Computed values

We ran PBE on BaGaGeH (P3m1) (+4.5% biaxial strain in the (11-20) plane, other dimensions held) and found that its calculated VBM–CBM gap is 0.00 eV.
When LuYN2 (P-6m2) (at 5 GPa) is calculated with WC, the calculated VBM–CBM gap is 0.40 eV.
We ran PBE0@PBE on rhombohedral LiAsF6 (R-3) and found that its calculated VBM–CBM gap is 8.98 eV.
When hexagonal Cu6Ir3Pt (P-6m2) (under biaxial strain of +1.2% in the (0001) plane) is calculated with PBEsol, the calculated VBM–CBM gap is 0.00 eV.